Calculated properties

Crystal, Space group, System, Method, Result
3C-SiC, F-43m, "C on Si's site next to N on C's site, 3C polytype, charge 0, spin 1/2, about C3v symmetry", PBEsol on HSE06 geometries, total net spin on carbon atoms 0.45 electrons; total net spin on nitrogen atoms 0.01 electrons; total net spin on silicon atoms 0.53 electrons
cubic diamond (C), -, "Nb_C, defect charge 0, total spin 1/2, point symmetry close to D2d", HSE06, total net spin on carbon atoms 0.32 electrons; total net spin on niobium atoms 0.67 electrons